[DFT (r2SCAN)] a C dangling bond (backed by three Si) with added H near the interface of SiO2 on the polar faces of 4H-SiC (model 3), 0.9 Å into the 4H-SiC from interface 2, the C face, (000-1), of 4H-SiC against SiO2 (remark: one site in one model; a lower structure may be missing; the same calculation in HSE06 missed its lab check): binding energy (positive if bound) relative to interstitial H 5.0 Å into the 4H-SiC (Fermi level at the VBM of 4H-SiC) = 2.86 eV, binding energy (positive if bound) relative to interstitial H 5.0 Å into the 4H-SiC (Fermi level at mid-gap of 4H-SiC) = 4.16 eV, binding energy (positive if bound) relative to interstitial H 5.0 Å into the 4H-SiC (Fermi level at the CBM of 4H-SiC) = 2.13 eV